DFT results

BEEF-vdW on rev-vdW-DF2 geometries gives an ordered monolayer of the silanetriol C11H24O3Si (O-H* + R-Si(OH)3 → O-Si(OH)2R* + H2O, R = undec-10-enyl) on 4H-polytype SiC(0001) with every topmost Si atom bearing one OH (4.88 × 10¹⁴ molecules/cm², 2 per cell) (remark: not checked against measurements; on the hexagonally stacked one of this polytype's two terraces; the silanes aren't cross-linked) a monolayer formation energy per molecule from the uncoated substrate and the vapor (negative values favorable) of 0.07 eV.

HSE06 hybrid DFT predicts that Al on Ga's site next to Zn on Ga's site in beta-Ga2O3 (space group C2/m) (charge +1, spin 1, on the Ga site with 4 O at a mean 1.84 Å and the Ga site with 6 O at a mean 2.00 Å, about C1 symmetry, nucleus: O with 2 Ga at 1.91 to 2.02 Å and 1 Zn at 2.00 Å, 3.13 Å from the atom with the most spin) has a ¹⁷O principal hyperfine coupling constant (smallest in magnitude) of 18.4 MHz, a principal component of A(¹⁷O) with the second-largest magnitude of 18.7 MHz, an oxygen-17 hyperfine interaction tensor eigenvalue farthest from zero of -145 MHz and a core-polarization contribution to the ¹⁷O isotropic hyperfine coupling constant of 47.0 MHz.

DFT (PBEsol) predicts that a SnS-type PbSnSSe monolayer with Sn and S on top and Pb and Se on the bottom (relaxed from a polar initial structure) (remark: not checked against measurements) has an effective charge per metal atom averaged over the polar displacement of 4.5 e.

LAK on r2SCAN geometries gives a Zn atom (bonded to 4 O; 3.13 Å from the defect) at interstitial H (charge +1; as a hydroxyl; nearest metals Zn at 2.4 Å, Zn at 2.6 Å, Zn at 3.1 Å, Ga at 3.1 Å and Zn at 3.1 Å) in amorphous Ga-Zn-O with Ga:Zn = 1:5 (remark: such values missed their lab check; a learned potential made the glass) a nuclear quadrupole coupling constant C_Q of ⁶⁷Zn of 23.4 MHz.

r2SCAN+rVV10 gives initially bare Si(111)-(2×2) adatom–rest-atom surface after adsorption of 0.7 HF per nm² (cell area 1.53 nm²) (remark: a rebuilt layer, which a real surface needn't reach) a back bonds broken per computational cell of 6.

r2SCAN+rVV10 predicts that one Ar atom in amorphous phase of GeO2 (at one cell's bottleneck, in a ring of 7 Ge and 7 O atoms, centred 2.11 Å from the nearest atom of the undisturbed glass, closest contact Ar to O 2.73 Å) (remark: a learned potential made the glass) has a jump distance of 7.3 Å, a maximum net displacement of a glass atom in the jump over the barrier of 0.5 Å, a hopping barrier for that one jump from its shallower minimum, using coarser settings of 0.77 eV and an energy barrier for that single jump from its lower-energy side at coarser settings of 0.85 eV.

transition-state theory on r2SCAN+rVV10 gives the reaction Si-O + NH3 → Si-NH2 + H-O of one molecule with one Si-O bond in amorphous phase of TiSi2O6 (a single typical 1.61 Å bond between the attacked Si (bound to 4 O) and the leaving O (bound to 2 Si, bond angle 134°)) (remark: not checked against measurements; a learned potential made the glass; other bonds change too; the search is unsure in glasses with a metal; includes the molecule's move from another atom, where it may react more easily; the attacked bond doesn't fully break; no tunnelling or back reaction) a lg k at 400 °C (rate constant k in s⁻¹, reactant molecule already beside the bond) of -7.3 and a lg k at 900 °C (rate constant k in s⁻¹, reactant molecule already beside the bond) of 1.4.

HSE06 hybrid DFT gives Ga on Zr's site in monoclinic ZrO2 (space group P21/c) (with the pure elements as reservoirs) (remark: a hybrid suits this metal reservoir poorly; not checked against measurements) an energy of formation for net charge -3 with the electron chemical potential at the VBM of 19.63 eV.